DFT results

Formula, Space group, Case, Method, Remark, Result, experiment
Cu2CdSnSe4 (copper cadmium tin selenide), C2, -, DFT-r2SCAN, -, lattice parameter along the a axis 8.205 Å; lattice parameter b 11.69 Å; cell parameter along the c axis 5.801 Å; theoretical density 5.691 g/cm^3; mean nearest-neighbor separation 2.466 Å, "Cu2CdSnSe4 (tetragonal, I-42m): density = 5.75 g/cm³"
Ca3W2N6, I4/mmm, +2% biaxial strain in the (001) plane, DFT-r2SCAN, -, lattice parameter along the a axis 3.971 Å; cell parameter along the c axis 19.47 Å; theoretical density 6.187 g/cm^3; mean nearest-neighbor separation 2.060 Å; d_min(W–first shell) 1.800 Å; longest W–neighbour distance in the first coordination sphere 2.020 Å, -
Ni3Pd2Co2, Imm2, -, DFT-PBEsol, -, lattice parameter along the a axis 2.573 Å; lattice parameter b 3.533 Å; cell parameter along the c axis 18.06 Å; theoretical density 10.25 g/cm^3; mean nearest-neighbor separation 2.465 Å, -
GaCuSi2O6, R3, 20 GPa, DFT-HSE06, -, lattice parameter along the a axis 4.650 Å; cell parameter along the c axis 13.18 Å; theoretical density 5.763 g/cm^3; mean nearest-neighbor separation 1.769 Å; d_min(Ga–first shell) 1.893 Å; longest Ga–neighbour distance in the first coordination sphere 2.050 Å, -
C4H6S2, Fdd2, -, r2SCAN+D3(BJ), doubtful, lattice parameter along the a axis 6.829 Å, -
Hg3MgS4, R3m, -1% [1-100] uniaxial strain, DFT-HSE06, -, lattice parameter along the a axis 4.125 Å; cell parameter along the c axis 40.58 Å; theoretical density 6.237 g/cm^3; mean nearest-neighbor separation 2.519 Å; d_min(S–first shell) 2.450 Å; longest S–neighbour distance in the first coordination sphere 2.565 Å, -
Sn2H2Cl4, P21/c, at 0.5 GPa, r2SCAN+rVV10, -, lattice parameter along the a axis 7.475 Å; lattice parameter b 6.092 Å; cell parameter along the c axis 8.630 Å; theoretical density 3.368 g/cm^3; mean nearest-neighbor separation 2.021 Å; d_min(H–first shell) 1.697 Å, -
InCdAg3Au4, P1, -, DFT-PBEsol, -, lattice parameter along the a axis 4.137 Å; lattice parameter b 5.033 Å; cell parameter along the c axis 8.735 Å; theoretical density 14.11 g/cm^3; mean nearest-neighbor separation 2.886 Å, -
LaPS, Pnma, +3% [100] uniaxial strain, DFT-HSE06, -, lattice parameter along the a axis 5.870 Å; lattice parameter b 5.573 Å; cell parameter along the c axis 17.12 Å; theoretical density 4.788 g/cm^3; mean nearest-neighbor separation 2.654 Å; d_min(S–first shell) 2.868 Å, -
TlAgNa2F6, R3, -, DFT-HSE06, -, lattice parameter along the a axis 5.872 Å; cell parameter along the c axis 15.57 Å; theoretical density 5.059 g/cm^3; mean nearest-neighbor separation 2.218 Å; d_min(Tl–first shell) 2.155 Å; longest Tl–neighbour distance in the first coordination sphere 2.197 Å, -
Zr2AuAg3K4S8, C2, +0.8% [001] uniaxial strain, DFT-PBEsol, -, lattice parameter along the a axis 11.82 Å; lattice parameter b 11.88 Å; cell parameter along the c axis 7.176 Å; theoretical density 4.059 g/cm^3; mean nearest-neighbor separation 2.659 Å; d_min(S–first shell) 2.417 Å, -
Zn2RuTi3, P4/mmm, +1% [001] uniaxial strain, DFT-r2SCAN, -, lattice parameter along the a axis 3.093 Å; cell parameter along the c axis 9.422 Å; theoretical density 6.918 g/cm^3; mean nearest-neighbor separation 2.683 Å; d_min(Ru–first shell) 2.656 Å; longest Ru–neighbour distance in the first coordination sphere 2.656 Å, -